Task: estimate the r2SCAN+rVV10 with HSE06 band edges result for BiAlO₃(112̄0) [R3c] contacted by Mg(0001) [P6₃/mmc] (remark: this method failed a lab check: a barrier's change between two metals on one substrate).
Answer: electron barrier 0.460 eV and hole barrier 3.22 eV

Q: What does r2SCAN+rVV10 with HSE06 band edges give for a CaMgC₂O₆(101̄4) [R3̄]/BeS(100) [F4̄3m] junction?
A: The valence offset (film less substrate) is -3.03 eV and the conduction offset (film less substrate) is 0.0849 eV.

Q: What does r2SCAN+rVV10 give for Al(100) [Fm3̄m] on Sc₃InN(100) [Pm3̄m]?
A: The work of separation is 2.28 J/m², the shortest distance across is 2.05 Å and the contact potential is 0.993 eV.

Q: What does r2SCAN+rVV10 with HSE06 band edges give for Ba₂OTe(001) [P4/nmm] contacted by YZn(100) [Pm3̄m] (remark: this method failed a lab check: a barrier's change between two metals on one substrate)?
A: The electron barrier is 0.651 eV and the hole barrier is 1.76 eV.